net deposition reaction WBr5 (g) + 5⁄3 NH3 (g) -> W (s) + 5⁄6 N2 (g) + 5 HBr (g) by ωB97M(2) with measured sublimation enthalpies (remark: the same calculation in ωB97M-V missed its lab check) → reaction enthalpy at 298 K 1.52 eV
reaction Ru(acac)3(g) + 23/2 O3(g) → Ru(s) + 15 CO2(g) + 21/2 H2O(g), acac: acetylacetonate by ωB97M(2) with measured sublimation enthalpies (remark: the same calculation in ωB97M-V missed its lab check) → reaction enthalpy at 298 K -96.19 eV
MoSi2(s) formation via MoF5(g) + 13/2 Si2Cl6(g) → MoSi2(s) + 39/4 SiCl4(g) + 5/4 SiF4(g) by ωB97M-V with measured sublimation enthalpies and rev-vdW-DF2's formation energy of the solid (remark: this method missed its lab check) → reaction enthalpy at 298 K -9.90 eV
reaction MoCp2Cl2(g) + H2O2(g) → Mo(s) + 5/3 CpH(g) + 5/3 CO(g) + 1/6 O2(g) + 2 HCl(g) by ωB97M-V with measured sublimation enthalpies (remark: this method missed its lab check) → reaction enthalpy at 298 K -0.44 eV
reaction NiCp(NO)(g) + 1/2 Si2H6(g) → NiSi(s) + 4/5 CpH(g) + CO(g) + 1/10 H2(g) + NH3(g) by ωB97M-V with measured sublimation enthalpies and rev-vdW-DF2's formation energy of the solid (remark: this method missed its lab check) → reaction enthalpy at 298 K -4.73 eV
the reaction 2 Ni(dmap)2(g) + SiH3CH3(g) → Ni2Si(s) + 2 Hdmap(g) + 2 CH3N(CH3)CH2C(CH3)O(g) + 3/2 H2(g) + CH3(g), Hdmap: 1-dimethylamino-2-propanol, dmap: 1-dimethylamino-2-propoxide by ωB97M(2) with measured sublimation enthalpies and rev-vdW-DF2's formation energy of the solid (remark: the same calculation in ωB97M-V missed its lab check) → reaction enthalpy at 298 K 2.09 eV
heterogeneous reaction Ti(C6H6)2(gas) + 2 SiH4(gas) → TiSi2(solid) + C6H6(gas) + 3 C2H2(gas) + 4 H2(gas) by CCSD(T) with measured sublimation enthalpies and rev-vdW-DF2's formation energy of the solid → reaction enthalpy at 298 K 4.20 eV
reaction Cu(P(CH3)3)Cp(g) + 1/2 H2(g) → Cu(s) + CpH(g) + P(CH3)3(g) by ωB97M-V with measured sublimation enthalpies (remark: this method missed its lab check) → reaction enthalpy at 298 K -0.25 eV
overall CoSi2(s) deposition reaction from CoH(PF3)4(g), 2 SiHCl3(g) and 3/2 H2(g), releasing 4 PF3(g) and 6 HCl(g) by ωB97M-V with measured sublimation enthalpies and rev-vdW-DF2's formation energy of the solid (remark: this method missed its lab check) → reaction enthalpy at 298 K 3.97 eV
the reaction 3 RhCl(PF3)2(g) + 11/4 Si2H6(g) → Rh3Si4(s) + 6 PF3(g) + 3/2 SiCl2(g) + 33/4 H2(g) by ωB97M-V with measured sublimation enthalpies and rev-vdW-DF2's formation energy of the solid (remark: this method missed its lab check) → reaction enthalpy at 298 K -8.14 eV